Simulation summary

| compound | space group | case | theory | remark | result |
|---|---|---|---|---|---|
| CuAgSn | P4/nmm | on the lattice of CuInSn | HSE | - | density of states N(E) averaged over approximately EF ± 0.2 eV 0.345 states/eV per atom |
| La4C4S3O | Cm, #8 | - | r²SCAN | - | electron band mass 2.31 m₀ |
| RbBiIn2I6 | R3, #146 | - | HSE | - | enthalpy of formation -0.80 eV/atom |
| Ti4RhCu3 | P4mm, #99 | - | MACE-MPA-0 (machine-learned potential) | without LO-TO splitting | highest phonon wavenumber at q = 0 (without LO–TO splitting) 278 cm-1 |
| Y3Ru2In | P4/mmm, #123 | - | BEEF-vdW | - | density of states N(E) averaged over approximately EF ± 0.2 eV 0.558 states/eV per atom; polycrystalline shear modulus in the Voigt-Reuss-Hill approximation 36.63 GPa; polycrystalline Young's modulus (Hill) 95.64 GPa; elastic tensor component C11 151.2 GPa; elastic tensor component C12 53.54 GPa; elastic tensor component C13 63.32 GPa |
| Hg2Cd3S4Se | R3m, #160 | +3% (0001) biaxial strain | r²SCAN | - | calculated minimum direct band gap 0.290 eV |
| Ti3GeO8 | C2/m | - | GGA-PBEsol | - | calculated minimum direct band gap 1.414 eV |
| CdPb2HgS3Se | Pm, #6 | - | HSE | - | calculated Eg 2.06 eV |
| CaPbCdO2Cl2 | Cm, #8 | - | SevenNet-l3i5 (machine-learned potential) | - | volume 21.8 A^3/atom |
| CsCl-type RhIn | Pm-3m | -1% biaxial strain in the (001) plane | BEEF-vdW | - | frequency of the lowest Γ-point optical mode (negative values denote imaginary frequencies) 160.1 cm-1 |
| SrCa3Te2S2 | Cmmm | - | r2SCAN+D3(BJ)-ATM | - | enthalpy of formation -2.15 eV/atom |
| ScRh2NiB | P4/mmm, #123 | -3% (110) biaxial strain | r²SCAN | - | density of states N(E) averaged over approximately EF ± 0.2 eV 0.054 states/eV per atom; total energy per atom referenced to zero strain 26.20 meV atom⁻¹; average in-plane stress (tensile positive) -10.99 GPa |
| SrCa3O4 | Pm-3m, #221 | - | r²SCAN | - | mean high-frequency relative permittivity 3.528; direction-averaged n(0) 1.878; ne − no 0.000 |
| Hf3S4Te2 | C2/m, #12 | +2% biaxial (100) strain at constant perpendicular cell length | HISS | doubtful | calculated minimum direct band gap 0.351 eV |
| As4Se3 | R-3m | at 4.5 GPa | rVV10 | - | frequency of the lowest Γ-point optical mode (negative values denote imaginary frequencies) 44.59 cm-1 |
| CsSbCl6 | R-3, #148 | +2.4% biaxial (0001) strain at constant perpendicular cell length | r²SCAN | - | frequency of the lowest Γ-point optical mode (negative values denote imaginary frequencies) 31.71 cm-1; mean high-frequency relative permittivity 2.757; direction-averaged n(0) 1.660; ne − no 0.033 |